Y4GaPSe2 (space group P2/m, No. 10)
functional: r2SCAN meta-GGA
stiffness matrix element C11: 133 GPa
stiffness matrix element C12: 40.1 GPa
stiffness matrix element C13: 45.9 GPa
stiffness matrix element C22: 133 GPa
stiffness matrix element C23: 51.9 GPa
stiffness matrix element C33: 125 GPa

BiMg2ScO6 (space group R3)
functional: r2SCAN meta-GGA
stiffness matrix element C15: 1.6 GPa

Ti2Nb2C3 (space group C2/m)
functional: r2SCAN meta-GGA
stiffness matrix element C46: 4.3 GPa

LiB6C (space group Amm2, No. 38)
functional: r2SCAN meta-GGA
stiffness matrix element C44: 160 GPa
stiffness matrix element C55: 278 GPa
stiffness matrix element C66: 114 GPa

HfZr5P6 (space group C2/m, No. 12)
functional: r2SCAN meta-GGA
stiffness matrix element C46: 46.3 GPa

Co5Ni (space group Cm, No. 8)
functional: r2SCAN meta-GGA
stiffness matrix element C44: 65.3 GPa
stiffness matrix element C55: 117 GPa
stiffness matrix element C66: 76.9 GPa
stiffness matrix element C15: -21.2 GPa
stiffness matrix element C25: 26.4 GPa
stiffness matrix element C35: -0.3 GPa

C10H7Cl2NO (space group P-1)
functional: r2SCAN+rVV10
stiffness matrix element C24: 1.5 GPa
stiffness matrix element C25: -1.4 GPa
stiffness matrix element C26: -6.1 GPa
stiffness matrix element C34: 0.5 GPa
stiffness matrix element C35: -6.1 GPa
stiffness matrix element C36: -0.5 GPa

NiV2O4(SeO3)2 (space group P-1, No. 2)
functional: r2SCAN+U
stiffness matrix element C11: 127 GPa
stiffness matrix element C12: 40.7 GPa
stiffness matrix element C13: 34.6 GPa
stiffness matrix element C22: 212 GPa
stiffness matrix element C23: 31.6 GPa
stiffness matrix element C33: 107 GPa

Ta6Mo5Co (space group Immm, No. 71)
functional: r2SCAN meta-GGA
stiffness matrix element C11: 364 GPa
stiffness matrix element C12: 146 GPa
stiffness matrix element C13: 191 GPa
stiffness matrix element C22: 404 GPa
stiffness matrix element C23: 144 GPa
stiffness matrix element C33: 359 GPa

BaPdF4 (space group I4/mcm, No. 140)
functional: r2SCAN meta-GGA
stiffness matrix element C11: 70.9 GPa
stiffness matrix element C12: 59.6 GPa
stiffness matrix element C13: 51.7 GPa
stiffness matrix element C33: 87.5 GPa
stiffness matrix element C44: 15.5 GPa
stiffness matrix element C66: 24.0 GPa

Ti5MnRu6 (space group Immm, No. 71)
functional: r2SCAN meta-GGA
stiffness matrix element C11: 364 GPa
stiffness matrix element C12: 133 GPa
stiffness matrix element C13: 171 GPa
stiffness matrix element C22: 401 GPa
stiffness matrix element C23: 133 GPa
stiffness matrix element C33: 366 GPa

La6ScZn2 (space group C2/m)
functional: r2SCAN meta-GGA
stiffness matrix element C46: -0.3 GPa

Bi2InTaO7 (space group Imma, No. 74)
functional: r2SCAN meta-GGA
stiffness matrix element C44: 83.4 GPa
stiffness matrix element C55: 54.8 GPa
stiffness matrix element C66: 77.8 GPa

TlInSiS4 (space group Pnma, No. 62)
functional: r2SCAN+rVV10
remark: elastically unstable
stiffness matrix element C11: 60.8 GPa
stiffness matrix element C12: 6.1 GPa
stiffness matrix element C13: 11.6 GPa
stiffness matrix element C22: 43.2 GPa
stiffness matrix element C23: 9.7 GPa
stiffness matrix element C33: 26.9 GPa

CaLa5In6 (space group Cmmm)
functional: r2SCAN meta-GGA
stiffness matrix element C44: 38.7 GPa
stiffness matrix element C55: 40.3 GPa
stiffness matrix element C66: 10.6 GPa

NiCoS4 (space group P21/c)
functional: r2SCAN meta-GGA
stiffness matrix element C11: 220 GPa
stiffness matrix element C12: 54.3 GPa
stiffness matrix element C13: 54.0 GPa
stiffness matrix element C22: 180 GPa
stiffness matrix element C23: 71.1 GPa
stiffness matrix element C33: 175 GPa

V4InC3 (space group P63/mmc, No. 194)
functional: r2SCAN meta-GGA
stiffness matrix element C11: 459 GPa
stiffness matrix element C12: 117 GPa
stiffness matrix element C13: 112 GPa
stiffness matrix element C33: 387 GPa
stiffness matrix element C44: 148 GPa

TiSn(PO4)2 (space group P21/m, No. 11)
functional: r2SCAN meta-GGA
stiffness matrix element C11: 89.7 GPa
stiffness matrix element C12: 14.6 GPa
stiffness matrix element C13: 38.2 GPa
stiffness matrix element C22: 149 GPa
stiffness matrix element C23: 71.8 GPa
stiffness matrix element C33: 75.9 GPa

Sr5Zn4 (space group C2/m, No. 12)
functional: r2SCAN meta-GGA
stiffness matrix element C46: 2.8 GPa

GaAlO3 (space group R32, No. 155)
functional: r2SCAN meta-GGA
stiffness matrix element C11: 451 GPa
stiffness matrix element C12: 179 GPa
stiffness matrix element C13: 131 GPa
stiffness matrix element C33: 433 GPa
stiffness matrix element C44: 113 GPa
stiffness matrix element C14: 21.5 GPa

LaYTe3 (space group Cmcm)
functional: r2SCAN+rVV10
stiffness matrix element C44: 10.7 GPa
stiffness matrix element C55: 24.8 GPa
stiffness matrix element C66: 35.0 GPa

CaSc5Pd6 (space group Cmmm, No. 65)
functional: r2SCAN meta-GGA
stiffness matrix element C44: 33.3 GPa
stiffness matrix element C55: 41.0 GPa
stiffness matrix element C66: 32.9 GPa

ScPdZn3 (space group Pm-3m, No. 221)
functional: r2SCAN meta-GGA
stiffness matrix element C11: 137 GPa
stiffness matrix element C12: 92.3 GPa
stiffness matrix element C44: 74.6 GPa

Ag2SiTe2Se (space group Cmc21)
functional: r2SCAN+rVV10
stiffness matrix element C11: 60.5 GPa
stiffness matrix element C12: 43.0 GPa
stiffness matrix element C13: 37.0 GPa
stiffness matrix element C22: 70.0 GPa
stiffness matrix element C23: 37.4 GPa
stiffness matrix element C33: 77.0 GPa